Computed values

According to ωB97M-V/SMD//B3LYP-D4, the first intermediate in the aqueous cleavage of the Si-O bond of Si(OSiH3)(OH)2-OSiH3 (a cluster model of SiO2) by water (helped by acetic acid) (3 further explicit waters, etchant at 1 mol/L, associative path; at this point: adduct) has a Si-O Wiberg bond order (bond to the leaving group) of 0.67, an intrinsic atomic orbital charge on the central Si of 1.87 e and an intrinsic atomic orbital charge on the leaving O of -1.03 e. At the ωB97M-V/SMD//B3LYP-D4 level, the second transition state in the aqueous cleavage of the Si-O bond of Si((CH2)3NH2)(OH)2-OSiH3 (a cluster model of a low-k film or a silane's monolayer) by OH⁻ (3 further explicit waters, etchant at 1 mol/L, associative path; at this point: Si-O breaks) shows a Si-O Wiberg bond order (bond to the leaving group) of 0.22, an intrinsic atomic orbital charge on the central Si of 1.80 e and an intrinsic atomic orbital charge on the leaving O of -1.04 e. According to ωB97M-V/SMD//B3LYP-D4, the first transition state in the aqueous cleavage of the Si-O bond of Si(OH)3-OSi(OH)3 (a cluster model of SiO2) by water (4 further explicit waters, in pure water, associative path; at this point: Si-O forms and 2 H transfers) has a Si-O Wiberg bond order (bond to the leaving group) of 0.56, an intrinsic atomic orbital charge on the central Si of 1.87 e, an intrinsic atomic orbital charge on the leaving O of -1.04 e and a Si-O Wiberg bond order (forming bond) of 0.51. At the ωB97M-V/SMD//B3LYP-D4 level, the second transition state in the aqueous cleavage of the Si-O bond of Si(OH)3-OB(OH)3⁻ (a cluster model of borosilicate glass) by HF (3 further explicit waters, etchant at 1 mol/L, associative path; at this point: Si-O breaks) shows a Si-O Wiberg bond order (bond to the leaving group) of 0.24, an intrinsic atomic orbital charge on the central Si of 1.93 e and an intrinsic atomic orbital charge on the leaving O of -0.78 e. At the ωB97M-V/SMD//B3LYP-D4 level, the first transition state in the aqueous cleavage of the Si-O bond of SiF3-OH by OH⁻ (3 further explicit waters, etchant at 1 mol/L, associative path; at this point: Si-O forms and 2 H transfers) shows a Si-O Wiberg bond order (bond to the leaving group) of 0.91, an intrinsic atomic orbital charge on the central Si of 2.00 e, an intrinsic atomic orbital charge on the leaving O of -1.05 e and a Si-O Wiberg bond order (forming bond) of 0.34. According to ωB97M-V/SMD//B3LYP-D4, the first transition state in the aqueous cleavage of the Si-O bond of Si(OH)3-OPO(OH)2 (a cluster model of phosphosilicate glass) by F⁻ (3 further explicit waters, etchant at 1 mol/L, associative path; at this point: Si-F forms and H transfer) has a Si-O Wiberg bond order (bond to the leaving group) of 0.63, an intrinsic atomic orbital charge on the central Si of 1.92 e, an intrinsic atomic orbital charge on the leaving O of -0.98 e and a Si-F Wiberg bond order (forming bond) of 0.23. At the ωB97M-V/SMD//B3LYP-D4 level, the second transition state in the aqueous cleavage of the Si-O bond of Si(OH)2F-OSi(OH)3 (a cluster model of SiO2) by NH2O⁻ (3 further explicit waters, etchant at 1 mol/L, associative path; at this point: Si-O breaks) shows a Si-O Wiberg bond order (bond to the leaving group) of 0.21, an intrinsic atomic orbital charge on the central Si of 1.94 e and an intrinsic atomic orbital charge on the leaving O of -1.04 e. At the ωB97M-V/SMD//B3LYP-D4 level, the first intermediate in the aqueous cleavage of the Si-O bond of Si(OSiH3)2(OH)-OH (a cluster model of SiO2) by HF with H3O⁺ (3 further explicit waters, etchant at 1 mol/L, its parts already together, associative path; at this point: adduct) shows a Si-O Wiberg bond order (bond to the leaving group) of 0.69, an intrinsic atomic orbital charge on the central Si of 1.92 e, an intrinsic atomic orbital charge on the leaving O of -0.87 e and a Si-F Wiberg bond order (new bond) of 0.49. According to ωB97M-V/SMD//B3LYP-D4, the intermediate in the aqueous cleavage of the Si-O bond of Si(CH3)-O at a corner of the cage Si4O6, whose other corners bear H (a cluster model of a low-k organosilicate) by HF (3 further explicit waters, etchant at 1 mol/L, associative path; at this point: adduct) has a Si-O Wiberg bond order (bond to the leaving group) of 0.63, an intrinsic atomic orbital charge on the central Si of 1.78 e, an intrinsic atomic orbital charge on the leaving O of -0.99 e and a Si-F Wiberg bond order (new bond) of 0.41. At the ωB97M-V/SMD//B3LYP-D4 level, the first transition state in the aqueous cleavage of the Si-O bond of SiF3-OPO(OH)2 (a cluster model of phosphosilicate glass) by HF2⁻ (3 further explicit waters, etchant at 1 mol/L, associative path; at this point: Si-O forms and H transfer) shows a Si-O Wiberg bond order (bond to the leaving group) of 0.73, an intrinsic atomic orbital charge on the central Si of 2.09 e, an intrinsic atomic orbital charge on the leaving O of -0.99 e and a Si-O Wiberg bond order (forming bond) of 0.20. According to ωB97M-V/SMD//B3LYP-D4, the transition state in the aqueous cleavage of the Si-O bond of Si(CH3)3-OSiH3 (a cluster model of a low-k organosilicate) by two HF (3 further explicit waters, etchant at 1 mol/L, its parts already together, direct path with no adduct; at this point: Si-F forms, Si-O breaks and 5 H transfers) has a Si-O Wiberg bond order (bond to the leaving group) of 0.36, an intrinsic atomic orbital charge on the central Si of 1.54 e, an intrinsic atomic orbital charge on the leaving O of -0.93 e and a Si-F Wiberg bond order (forming bond) of 0.35. According to ωB97M-V/SMD//B3LYP-D4, the third transition state in the aqueous cleavage of the Si-O bond of SiF3-OSi(OH)2F (a cluster model of SiO2) by H3PO4 (3 further explicit waters, etchant at 1 mol/L, associative path; at this point: H transfer) has a Si-O Wiberg bond order (bond to the leaving group) of 0.43, an intrinsic atomic orbital charge on the central Si of 1.97 e and an intrinsic atomic orbital charge on the leaving O of -0.91 e. At the ωB97M-V/SMD//B3LYP-D4 level, the first transition state in the aqueous cleavage of the Si-O bond of Si(OSiH3)2(SiH3)-OSiH3 (a cluster model of silicon's native oxide) by HF with H3O⁺ (3 further explicit waters, etchant at 1 mol/L, its parts already together, associative path; at this point: Si-F forms and 3 H transfers) shows a Si-O Wiberg bond order (bond to the leaving group) of 0.71, an intrinsic atomic orbital charge on the central Si of 1.50 e, an intrinsic atomic orbital charge on the leaving O of -1.00 e and a Si-F Wiberg bond order (forming bond) of 0.38. According to ωB97M-V/SMD//B3LYP-D4, the first intermediate in the aqueous cleavage of the Si-O bond of Si(NH2)(OH)2-OSiH3 (a cluster model of silicon oxynitride) by water (helped by H3PO4) (3 further explicit waters, etchant at 1 mol/L, associative path; at this point: adduct) has a Si-O Wiberg bond order (bond to the leaving group) of 0.69, an intrinsic atomic orbital charge on the central Si of 1.87 e and an intrinsic atomic orbital charge on the leaving O of -1.02 e. At the ωB97M-V/SMD//B3LYP-D4 level, the third transition state of the Si-O bond rupture mechanism in the wet etching of SiO₂ by aqueous HF₂⁻ (cluster model SiF₃-OSi(OSiH₃)₃) (3 further explicit waters, etchant at 1 mol/L, associative path; at this point: H transfer) shows a Si-O Wiberg bond order (bond to the leaving group) of 0.42, an intrinsic atomic orbital charge on the central Si of 2.00 e and an intrinsic atomic orbital charge on the leaving O of -0.91 e. At the ωB97M-V/SMD//B3LYP-D4 level, the intermediate in the aqueous cleavage of the Si-O bond of Si(OH)3-OGe(OH)3 (a cluster model of SiGe's oxide) by OH⁻ (3 further explicit waters, etchant at 1 mol/L, associative path; at this point: adduct) shows a Si-O Wiberg bond order (bond to the leaving group) of 0.50, an intrinsic atomic orbital charge on the central Si of 1.86 e and an intrinsic atomic orbital charge on the leaving O of -0.96 e. At the ωB97M-V/SMD//B3LYP-D4 level, the third transition state in the aqueous cleavage of the Si-O bond of SiF3-OSi(NH2)3 (a cluster model of silicon oxynitride) by water (helped by H3PO4) (3 further explicit waters, etchant at 1 mol/L, associative path; at this point: H transfer) shows a Si-O Wiberg bond order (bond to the leaving group) of 0.51, an intrinsic atomic orbital charge on the central Si of 1.95 e and an intrinsic atomic orbital charge on the leaving O of -1.00 e. At the ωB97M-V/SMD//B3LYP-D4 level, the intermediate in the aqueous cleavage of the Si-O bond of Si(OH)2(O⁻)-OSiH3 (a cluster model of SiO2 in an alkali) by HF2⁻ (3 further explicit waters, etchant at 1 mol/L, associative path; at this point: adduct) (remark: continuum solvation is poor at so high a charge) shows a Si-O Wiberg bond order (bond to the leaving group) of 0.51, an intrinsic atomic orbital charge on the central Si of 1.89 e, an intrinsic atomic orbital charge on the leaving O of -1.03 e and a Si-F Wiberg bond order (new bond) of 0.47. According to ωB97M-V/SMD//B3LYP-D4, the intermediate in the aqueous cleavage of the Si-O bond of Si(OH)2-O in the ring Si(OH)2O(SiH2O) (a cluster model of strained SiO2) by HF with H3O⁺ (3 further explicit waters, etchant at 1 mol/L, its parts already together, associative path; at this point: adduct) has a Si-O Wiberg bond order (bond to the leaving group) of 0.45, an intrinsic atomic orbital charge on the central Si of 1.92 e, an intrinsic atomic orbital charge on the leaving O of -1.00 e and a Si-F Wiberg bond order (new bond) of 0.53. At the ωB97M-V/SMD//B3LYP-D4 level, the transition state in the aqueous cleavage of the Si-O bond of Si(CH3)3-OSiH3 (a cluster model of a low-k organosilicate) by HF2⁻ with NH4⁺ (3 further explicit waters, etchant at 1 mol/L, its parts already together, direct path with no adduct; at this point: Si-F forms, Si-O breaks and H transfer) shows a Si-O Wiberg bond order (bond to the leaving group) of 0.35, an intrinsic atomic orbital charge on the central Si of 1.52 e, an intrinsic atomic orbital charge on the leaving O of -0.92 e and a Si-F Wiberg bond order (forming bond) of 0.35. According to ωB97M-V/SMD//B3LYP-D4, the intermediate in the aqueous cleavage of the Si-O bond of Si(OSiH3)(OH)2-OSiH3 (a cluster model of SiO2) by HCl (3 further explicit waters, etchant at 1 mol/L, its parts already together, associative path; at this point: adduct) has a Si-O Wiberg bond order (bond to the leaving group) of 0.41, an intrinsic atomic orbital charge on the central Si of 1.77 e, an intrinsic atomic orbital charge on the leaving O of -0.86 e and a Si-Cl Wiberg bond order (new bond) of 0.58. According to ωB97M-V/SMD//B3LYP-D4, the first transition state in the aqueous cleavage of the Si-O bond of Si(CH3)(OH)2-OSiH3 (a cluster model of a low-k organosilicate) by water (helped by H2PO4⁻) (3 further explicit waters, etchant at 1 mol/L, associative path; at this point: Si-O forms and H transfer) has a Si-O Wiberg bond order (bond to the leaving group) of 0.51, an intrinsic atomic orbital charge on the central Si of 1.76 e, an intrinsic atomic orbital charge on the leaving O of -1.01 e and a Si-O Wiberg bond order (forming bond) of 0.47. According to ωB97M-V/SMD//B3LYP-D4, aqueous SiF2-O in the ring SiF2O(SiH2O)4 (before any attack on the bond shown by the dash) has a Si-O Wiberg bond order (bond to the leaving group) of 0.77, an intrinsic atomic orbital charge on the central Si of 2.08 e, an intrinsic atomic orbital charge on the leaving O of -1.02 e, a HOMO energy of -10.875 eV and a LUMO energy (may be a diffuse state) of 0.789 eV. At the ωB97M-V/SMD//B3LYP-D4 level, the first transition state in the aqueous cleavage of the Si-O bond of Si(OSiH3)2(CH3)-OSiH3 (a cluster model of a low-k organosilicate) by OH⁻ (3 further explicit waters, etchant at 1 mol/L, associative path; at this point: Si-O forms) shows a Si-O Wiberg bond order (bond to the leaving group) of 0.70, an intrinsic atomic orbital charge on the central Si of 1.78 e, an intrinsic atomic orbital charge on the leaving O of -1.00 e and a Si-O Wiberg bond order (forming bond) of 0.19.